Calculated properties

HSE06 ΔSCF on r²SCAN+rVV10 geometries run on OH-terminated amorphous HfO2 (6.7 OH nm⁻²), surface Hf atom (bonded to 7 O, and to F of the adsorbate; 4.4 Å below the adsorbate-free surface's top heavy atom; one of 2 alike) beside reacted XeF2 (split into Xe (with no bond to the surface) and 2 × F (on Hf)), surface coverage 0.84 nm⁻² (remark: its lab check passed, but had no case like this; one small patch, and a learned potential made the glass; other products may be lower; less sure for a transition metal in a compound) finished: XPS chemical shift of Hf 4f7/2 from the substrate component = 0.11 eV